SO (sulfur monoxide) (P1, No. 1) by r2SCAN+rVV10 → density 2.00 g/cm³, energy above competing phases 11 meV/atom, cohesive energy 3.75 eV/atom
IrNiBaRbO₆ (R-3m, No. 166) by r2SCAN+U → density 6.84 g/cm³, energy above competing phases 20 meV/atom
Sc₂Ge (P-62m, No. 189) by r2SCAN meta-GGA → density 4.33 g/cm³, energy above competing phases 33 meV/atom, cohesive energy 4.76 eV/atom, states at Fermi level 0.41 per eV per atom
Zn₄SbSe₂Br (I-42m, No. 121) by r2SCAN meta-GGA → density 5.08 g/cm³, cohesive energy 2.45 eV/atom
BaSe (barium selenide) (Cmcm, No. 63) by r2SCAN+rVV10 → density 5.61 g/cm³, energy above competing phases 150 meV/atom, cohesive energy 4.71 eV/atom [expt.: BaSe (Fm-3m): cohesive energy 800 kJ/mol (heats of formation); BaSe (cubic, Fm-3m): density 5.02 g/cm³ (298 K)]
TiGaIn₃Fe₆MnO₁₈ (Pc, No. 7) by r2SCAN+U → density 5.58 g/cm³, energy above competing phases 56 meV/atom
Nb₂Zn₂Se₅ (P-3m1, No. 164) by r2SCAN+rVV10 → density 6.64 g/cm³, energy above competing phases 187 meV/atom, cohesive energy 4.14 eV/atom, states at Fermi level 0.20 per eV per atom
Cu₂Nb (P6/mmm, No. 191), non-spin-polarized by r2SCAN meta-GGA → density 9.02 g/cm³, cohesive energy 4.76 eV/atom, states at Fermi level 0.254 per eV per atom
Na₂KP (Fm-3m, No. 225) by LAK → density 2.15 g/cm³, energy above competing phases 30 meV/atom
Pt9Si (Cmcm) by r2SCAN meta-GGA → density 19.24 g/cm³, energy above competing phases 108 meV/atom, cohesive energy 5.71 eV/atom, states at Fermi level 1.14 per eV per atom
CuGaGeP3 (C2221) by r2SCAN+rVV10 → density 4.39 g/cm³, energy above competing phases 57 meV/atom, cohesive energy 3.86 eV/atom, states at Fermi level 0.16 per eV per atom
BiAuHfTe4 (P-3m1) by r2SCAN+rVV10 → density 8.32 g/cm³, energy above competing phases 97 meV/atom, cohesive energy 3.73 eV/atom, states at Fermi level 0.29 per eV per atom